DFT results

Task: estimate the DFT-PBE result for MnFe$_{2}$Co (No. 10) (+2% biaxial strain in the (001) plane, other dimensions held).
Answer: DOS near E$_{F}$ (about ±0.2 eV) 1.123 states/eV per atom, electron spin polarization in an energy window around E$_{F}$ 39.83 %, largest local magnetic moment (spin contribution) 2.378 Bohr magnetons, elastic strain energy 10.19 meV atom⁻¹ and direction-averaged in-plane stress σ$_{ip}$ (positive for tension) 6.869 GPa

Task: estimate the rev-vdW-DF2 result for TaMoSe$_{4}$ (No. 187) (on the lattice of TaMoS4).
Answer: DOS near E$_{F}$ (about ±0.2 eV) 0.476 states/eV per atom

Q: What does DFT-PBEsol give for PdNiSn2 (Pmc21)?
A: The DOS near E$_{F}$ (about ±0.2 eV) is 0.305 states/eV per atom.

Task: estimate the DFT-PBE result for C15 LuNi$_{2}$ (+1.6% uniaxial strain along [001], other dimensions held).
Answer: DOS near E$_{F}$ (about ±0.2 eV) 0.700 states/eV per atom, elastic strain energy 1.672 meV atom⁻¹ and uniaxial stress σ (positive in tension) 2.827 GPa

Task: estimate the DFT-PBEsol result for Li$_{4}$CaCdGe$_{2}$ (No. 166).
Answer: DOS near E$_{F}$ (about ±0.2 eV) 0.206 states/eV per atom

Task: estimate the WC result for Mg$_{2}$CuO$_{3}$ (No. 71) (+1.6% uniaxial strain along [010]).
Answer: DOS near E$_{F}$ (about ±0.2 eV) 0.484 states/eV per atom, electron spin polarization in an energy window around E$_{F}$ -69.13 % and largest local magnetic moment (spin contribution) 0.555 Bohr magnetons

Q: What does DFT-PBE give for GeTi$_{2}$C$_{2}$Sn (No. 156)?
A: The DOS near E$_{F}$ (about ±0.2 eV) is 0.456 states/eV per atom.

Q: What does PBEsol+SOC give for NbC (Fm-3m) (on the lattice of ZrC)?
A: The DOS near E$_{F}$ (about ±0.2 eV) is 0.447 states/eV per atom and the average v$_{F}$ is 6.967 10⁵ m/s.

Q: What does DFT-r2SCAN give for Pb$_{2}$ZrNbO$_{6}$ (No. 123)?
A: The DOS near E$_{F}$ (about ±0.2 eV) is 0.330 states/eV per atom.

Q: What does DFT-PBE give for Ba$_{2}$TiNbO$_{6}$ (No. 123) (remark: doubtful: the k-mesh, or the interpolation on it, may be too coarse)?
A: The DOS near E$_{F}$ (about ±0.2 eV) is 0.200 states/eV per atom.

Task: estimate the DFT-PBEsol result for HfCrC2 (P4/mmm) (remark: not the ground state).
Answer: DOS near E$_{F}$ (about ±0.2 eV) 0.570 states/eV per atom, average v$_{F}$ 3.091 10⁵ m/s, electron spin polarization in an energy window around E$_{F}$ 53.98 % and largest local magnetic moment (spin contribution) 1.530 Bohr magnetons

Task: estimate the DFT-PBEsol result for ScMo$_{2}$Cr (No. 10) (-1% biaxial strain in the (100) plane).
Answer: DOS near E$_{F}$ (about ±0.2 eV) 1.069 states/eV per atom, average v$_{F}$ 3.502 10⁵ m/s, elastic strain energy 2.386 meV atom⁻¹ and direction-averaged in-plane stress σ$_{ip}$ (positive for tension) -2.425 GPa

Task: estimate the DFT-PBE result for L12 LaPb$_{3}$ (No. 221) (remark: doubtful).
Answer: DOS near E$_{F}$ (about ±0.2 eV) 0.643 states/eV per atom and average v$_{F}$ 5.162 10⁵ m/s

Q: What does DFT-PBEsol give for KNaSn$_{7}$ (No. 156) (remark: doubtful)?
A: The DOS near E$_{F}$ (about ±0.2 eV) is 0.333 states/eV per atom.

Q: What does optB86b-vdW give for Ta$_{2}$CN (No. 156) (-3% biaxial strain in the (0001) plane, other dimensions held)?
A: The DOS near E$_{F}$ (about ±0.2 eV) is 0.533 states/eV per atom and the average v$_{F}$ is 3.832 10⁵ m/s.

Task: estimate the DFT-PBE result for orthorhombic IrSi (+6.75% shear strain between [100] and [010]).
Answer: DOS near E$_{F}$ (about ±0.2 eV) 0.391 states/eV per atom, elastic strain energy 18.71 meV atom⁻¹ and shear stress component 5.877 GPa

Q: What does DFT-PBE give for an ultrathin sheet of ZrTiS$_{2}$Se$_{2}$ (+2% uniaxial strain along a shortest lattice vector) (remark: doubtful)?
A: The DOS near E$_{F}$ (about ±0.2 eV) is 0.093 states/eV per atom.

Q: What does DFT-PBEsol give for Ti$_{2}$V$_{2}$Mn$_{2}$FeCo (No. 99)?
A: The DOS near E$_{F}$ (about ±0.2 eV) is 0.634 states/eV per atom, the electron spin polarization in an energy window around E$_{F}$ is 27.85 % and the largest local magnetic moment (spin contribution) is 0.547 Bohr magnetons.

Q: What does DFT-PBE give for TiMoN$_{2}$ (No. 166)?
A: The DOS near E$_{F}$ (about ±0.2 eV) is 0.563 states/eV per atom and the average v$_{F}$ is 5.150 10⁵ m/s.

Q: What does DFT-r2SCAN give for TiW$_{4}$Ru$_{5}$ (No. 123) (+1.6% biaxial strain in the (001) plane)?
A: The DOS near E$_{F}$ (about ±0.2 eV) is 0.838 states/eV per atom and the direction-averaged in-plane stress σ$_{ip}$ (positive for tension) is 6.599 GPa.

Task: estimate the LDA (VWN) result for WNb$_{2}$C$_{3}$ (No. 164) (at 5 GPa).
Answer: DOS near E$_{F}$ (about ±0.2 eV) 0.405 states/eV per atom

Q: What does r2SCAN+rVV10 give for Co$_{2}$NiSi$_{6}$ (No. 164)?
A: The DOS near E$_{F}$ (about ±0.2 eV) is 0.206 states/eV per atom.

Q: What does WC give for Nb$_{2}$AsP (No. 44) (-2.25% biaxial strain in the (001) plane, other dimensions held)?
A: The DOS near E$_{F}$ (about ±0.2 eV) is 0.180 states/eV per atom.

Q: What does LAK give for VTiC$_{2}$ (No. 166)?
A: The DOS near E$_{F}$ (about ±0.2 eV) is 0.419 states/eV per atom and the average v$_{F}$ is 4.221 10⁵ m/s.

Q: What does MS2 give for SbGa$_{2}$P$_{2}$As (No. 44)?
A: The DOS near E$_{F}$ (about ±0.2 eV) is 0.132 states/eV per atom.

Task: estimate the WC result for B1 LaS.
Answer: DOS near E$_{F}$ (about ±0.2 eV) 0.548 states/eV per atom and average v$_{F}$ 7.199 10⁵ m/s

Task: estimate the DFT-PBEsol result for PdPtSe$_{2}$ (No. 160) (on the lattice of PdPtTe2).
Answer: DOS near E$_{F}$ (about ±0.2 eV) 0.639 states/eV per atom and average v$_{F}$ 5.064 10⁵ m/s

Q: What does DFT-PBEsol give for Hf$_{2}$Ga$_{6}$C (No. 225)?
A: The DOS near E$_{F}$ (about ±0.2 eV) is 0.613 states/eV per atom.

Task: estimate the DFT-PBE result for HfNb$_{2}$MoN$_{4}$ (No. 8) (+1.5% uniaxial strain along [001], other dimensions held).
Answer: DOS near E$_{F}$ (about ±0.2 eV) 0.333 states/eV per atom, elastic strain energy 3.795 meV atom⁻¹ and uniaxial stress σ (positive in tension) 7.704 GPa

Q: What does DFT-PBEsol give for Cd3BN3 (P4/mmm) (-1% uniaxial strain along [100])?
A: The DOS near E$_{F}$ (about ±0.2 eV) is 0.079 states/eV per atom, the elastic strain energy is 0.619 meV atom⁻¹ and the uniaxial stress σ (positive in tension) is -1.522 GPa.

Task: estimate the DFT (LDA) result for NbSbBr (No. 156).
Answer: DOS near E$_{F}$ (about ±0.2 eV) 0.665 states/eV per atom and average v$_{F}$ 3.608 10⁵ m/s

Q: What does DFT-r2SCAN give for NiSb$_{2}$ (No. 58) (-1.6% biaxial strain in the (010) plane)?
A: The DOS near E$_{F}$ (about ±0.2 eV) is 0.384 states/eV per atom, the elastic strain energy is 6.969 meV atom⁻¹ and the direction-averaged in-plane stress σ$_{ip}$ (positive for tension) is -3.395 GPa.